formula  system  theory  remark  energy of mixing from SrSbSe3 and SrPSe3 as such sheets [meV/atom]
Sr$_2$SbPSe$_6$  freestanding sheet  PET-MAD-S 1.6 (machine-learned potential)  doubtful: the cell and its end members may not have kept one structure  8.878